DFT results

[optB88-vdW//rev-vdW-DF2] (CH3)2NNH2 adsorbed on Rh(111) precovered with 1.9 (Cp) per nm², 1.57 nm² cell (remark: the same calculation in rev-vdW-DF2 missed its lab check on clean surfaces; the clean surface's cell may differ in width): adsorption energy difference from the bare surface (positive if weaker) = 0.37 eV
[r2SCAN meta-GGA] gold (Au) in Fm3̄m, No. 225, Fe at a substitutional site: Bader charge on Fe = 0.91 e, Fe magnetic moment = 3.26 μ_B, Ω_rel = -3.4 Å^3, d_min(Fe-Au) = 2.84 Å
[HSE06 on r2SCAN geometries] amorphous In-Ga-Zn-O (In:Ga:Zn = 3:2:1), O atom (bonded to 2 In and 2 Ga; 2.76 Å from the defect) at an O vacancy holding two H (charge 0; as two H on metals; the missing O was bonded to 2 In and 2 Ga; nearest metals Ga at 1.6 Å, Ga at 1.9 Å, In at 2.9 Å, In at 3.4 Å and In at 3.5 Å) (remark: such values missed their lab check; a learned potential made the glass; includes a lasting rearrangement of the glass; the sign means little, as η is near 1): electric quadrupole coupling constant C_Q of the O-17 nucleus = 3.20 MHz
[DD-PBE0 on HSE06 geometries] indium phosphide (InP), substitutional Ga impurity at the P site, charge 0, spin 1, about C3v symmetry, nucleus: Ga with 4 In at 2.54 to 2.69 Å, part of the defect and with the most spin (remark: the ground state is unsure; the isotropic part lacks core polarization): Fermi contact term for ⁶⁹Ga = -68.0 MHz, Ga-69 dipolar hyperfine constant A_dip (A∥ = A_iso + 2A_dip) = -41.5 MHz
[BEEF-vdW on rescaled rev-vdW-DF2 geometries] O diffusion into the Sc-terminated ScSi(010) surface, axes c < a < b, the most weakly bound atom of an adsorbed layer of 5.2 O atoms/nm² (3 per cell), with the others left on the surface, from its most stable site on the surface to that up to 2.15 Å deep (remark: not checked against measurements): overall electronic energy barrier (w/o ZPVE) = 1.10 eV
[PBE0-D3(BJ)/SMD//B3LYP-D4] aqueous-phase HF attack that cleaves the Zr–O bond of the Zr-silicate model cluster Zr(OSiH₃)₂(OH)-OSiH₃, 3 further explicit waters, etchant at 1 mol/L, a path on which the metal first binds the new group (remark: this method missed its lab check; includes the metal's uptake of water; the metal may hold too few waters; forms with a further bridge, which can be much lower, were left out): Gibbs energy ΔG of the post-reactive complex relative to the reactants at infinite separation (25 °C) = -25.6 kJ mol⁻¹
[rev-vdW-DF2//r2SCAN+rVV10] amorphous Si3N4 with 4.3 NH2 and 4.3 NH per nm², etch step (*N)2(*NH)Si(NH2) + HCl(g) → (*N)2(*NH)SiCl + NH3(g) (HCl replacing NH2), at the Si that starts bonded to N at 1.71, N at 1.71, N at 1.81 and N at 1.85 Å, whose 1.71 Å bond breaks, 1.16 nm² cell (remark: r2SCAN+rVV10 missed its lab check on barriers; a higher saddle may lie on the way; its edge-sharing tetrahedra may be unusually reactive; one patch of a glass that a learned potential made; one site of one small amorphous model; the saddle covers only a later part of the step; the saddle covers only part of the step; the surface is metastable, as it has a lower form): reverse activation energy relative to the adsorbed products = 1.20 eV
[rev-vdW-DF2 with HSE06 band edges] zinc-blende ZnS in F-43m, Be on Zn's site, with the pure elements as reservoirs (remark: not checked against measurements): defect formation energy E^f for a mid-gap Fermi level = -0.48 eV, equilibrium charge state for a mid-gap Fermi level = 0.00 e
[RPBE-D3//r2SCAN+rVV10] hexafluoroacetylacetone (enol) adsorbed on fluorinated monoclinic ZrO2(-111), with 18.0 F per nm², coverage 0.75 per nm², intact (remark: not checked against measurements; the surface is metastable, as it has a lower form; a bond of the surface opens): adsorption energy E_ads (negative = exothermic) = -1.47 eV
[HSE06 ΔSCF on r2SCAN geometries] cubic yttrium oxide, substitutional N impurity at the O site adjacent to a substitutional Si impurity at the Y site, charge 0, on the Y site with 6 O at 2.25 to 2.33 Å, atom: O with 1 Si at 1.73 Å and 3 Y at 2.43 to 2.47 Å, 1.7 Å from the defect (remark: such values missed their lab check): O 1s core-level binding energy shift from the defect-free crystal = 0.89 eV
[r2SCAN on HSE06 geometries] carbon (C) in Fd3̄m, No. 227, Si at a substitutional site adjacent to a C interstitial, charge +1, spin 1/2, about Cs symmetry, nucleus: C with 3 C at 1.30 to 1.40 Å, part of the defect, 1.3 Å from the atom with the most spin (remark: in a test radical the isotropic part was over 25% off the all-electron value): carbon-13 contact hyperfine coupling = -17.7 MHz, dipolar part of the ¹³C hyperfine interaction, (A∥ − A_iso)/2 = -2.47 MHz
[RPBE//rev-vdW-DF2] SiHCl₃(a) → SiCl₃(a) + H(a) on Si-terminated Mo₃Si(110) predosed to a coverage of 11.8 N atoms/nm², 1.35 nm² cell (remark: the surface itself rearranges; the layer rearranges into a lower form than its reference; the layer has a lower arrangement that the search missed; counts from the reactant's rearranged layer; may include a further rebuilding of the surface; the reactant is unbound in this method, so this means little): barrier height from the adsorbed reactant to the transition state = 0.57 eV
[TASK] C_Ga centre near the interface of Al₂O₃-capped GaN(0001), 1.3 Å into the GaN from interface 1, the Ga face, (0001), of GaN against Al2O3 (remark: one site in one model; shallow levels aren't counted; includes a wider rearrangement of the stack): preferred charge state in the p-type limit (Fermi level at the GaN VBM) = 1 e, q (EF at GaN CBM) = -3 e
[r2SCAN ΔSCF on r2SCAN+rVV10 geometries] α-cristobalite SiO₂(101) with 4.9 Q³ silanols/nm², Cr atom (in CrHO3; bonded to 3 O, and to O of the surface) of the adsorbed product of the step O-CrO2Cl* + H2O → O-CrO2(OH)* + HCl (earlier: CrO2Cl2 binds at O-H and loses Cl as HCl), coverage 0.61 per nm² (remark: not checked against measurements; the product may have lower forms; less sure for a transition metal in a compound): ΔE_initial(Cr 2p3/2) relative to Cr bonded to 2 O and 2 Cl in CrO₂Cl₂(g) = -0.37 eV
[rev-vdW-DF2] bare iridium (111) substrate, band of the antisymmetric C-H stretch of CH3 bonded to C (4 modes per cell) at the reacting site after the step ZnEt* → Zn* + Et* (earlier: ZnEt2 dissociates at its bond to Et), 1.0 nm² cell (remark: not checked against measurements; the product may have lower forms): IIR per cell (E ⊥ surface) = 29 km/mol
[HSE06 ΔSCF on r2SCAN+rVV10 geometries] β-phase Ga₂O₃ (010) facet with a hydroxyl layer of 5.8 terminally bound and 5.8 bridge-bonded OH per nm², C atom (in C2H6GaO; bonded to 3 H and O) of the adsorbed product of the step O-GaMe2* + N2O → O-GaMe(OMe)* + N2 (earlier: GaMe3 binds at O-H and loses Me as CH4), coverage 0.73 per nm² (remark: its lab check passed, but had no case like this; the product may have lower forms): binding energy Eb of the carbon 1s level with respect to the vacuum level of the surface without adsorbates (calibrated to one measured line) = 291.40 eV
[r2SCAN+rVV10] bare tungsten (110) substrate, band of the symmetric C-H stretch of CH3 bonded to C (one mode per cell) at the reacting site after the step EtSH → SEt* + H* (EtSH dissociates at a bond to H), 1.1 nm² cell (remark: not checked against measurements; the product may have lower forms): IIR per cell (E ⊥ surface) = 4.2 km/mol
[RPBE//r2SCAN+rVV10] fluorinated TiO₂(anatase)(001), 4.7 terminal F per nm², with 3.1 O per nm² replaced by 2 F each, reaction O(surface) + F2(g) → 2 F(surface) + 1/2 O2(g), 1.28 nm² cell (remark: not checked against measurements; a rebuilt layer, which a real surface needn't reach): average reaction energy from zero to this coverage = -3.85 eV
[HSE06 on r2SCAN geometries] amorphous In-Ga oxide (In:Ga = 1:2), O atom (bonded to 1 In and 3 Ga; 3.88 Å from the defect) at an O vacancy (charge +2; the missing O was bonded to 3 In and 1 Ga; nearest metals Ga at 2.3 Å, In at 2.3 Å, In at 2.4 Å, In at 2.7 Å and Ga at 2.9 Å) (remark: such values missed their lab check; a learned potential made the glass): electric quadrupole coupling constant C_Q of the O-17 nucleus = 3.35 MHz
[HSE06 on r2SCAN geometries] amorphous In-Ga-Zn-O (In:Ga:Zn = 1:2:1), Zn atom (bonded to 5 O; 3.34 Å from the defect) at an O vacancy holding two H (charge 0; as two H on metals; the missing O was bonded to 2 Ga and 1 Zn; nearest metals Ga at 1.7 Å, Zn at 2.6 Å, Ga at 2.6 Å, Ga at 3.1 Å and Ga at 3.1 Å) (remark: such values missed their lab check; a learned potential made the glass; includes a lasting rearrangement of the glass): nuclear quadrupole coupling constant C_Q of ⁶⁷Zn = 23.5 MHz
[HSE06 on r2SCAN geometries] amorphous In-Ga-Zn-O (In:Ga:Zn = 1:3:2), Zn atom (bonded to 4 O; 3.57 Å from the defect) at interstitial H (charge -1; as H on metal; nearest metals Zn at 1.8 Å, In at 2.0 Å, Zn at 2.0 Å, Ga at 3.1 Å and Zn at 3.6 Å) (remark: such values missed their lab check; a learned potential made the glass; usually not the lowest form at this charge; includes a lasting rearrangement of the glass): nuclear quadrupole coupling constant C_Q of ⁶⁷Zn = 26.3 MHz
[r2SCAN meta-GGA] W at the coincidence interface of Rh(111) with Ti(0001), one solute atom per 1.00 nm², matched at 16:13 surface cells, rotated by 13.9°, Ti strained by 1.6% and 1.6% (remark: not checked against measurements; an idealized interface, with no sites tried inside the Ti): min E_seg vs. substitutional solute in bulk Rh (E_seg < 0: segregation favored) = 0.29 eV
[rev-vdW-DF2] the reaction SiH3N(CH3)2* → N(CH3)2* + SiH3* on Ru/Si-terminated CsCl-type RuSi(110) precovered with 2.1 tmm per nm², 0.97 nm² cell, tmm: trimethylenemethane (remark: this method missed its lab check on clean surfaces' barriers; the layer rearranges into a higher form than its reference, and a lower one may exist; only an estimate, as no saddle converged): transition-state energy relative to the gas-phase reactant = -0.20 eV, difference in gas-referenced transition-state energy between the covered and clean surfaces (covered − clean) = 0.80 eV
[r2SCAN with HSE06 band edges] Al₇BN₈ in Cm, No. 8, Ta in an interstitial position, an ordered alloy (remark: a lower state may be missing; the guest may have taken a host atom's site; an unsure finite-size correction; such peaks were too low in GaN): peak emission energy Eem for hole capture at charge +2 (if radiative) = 2.02 eV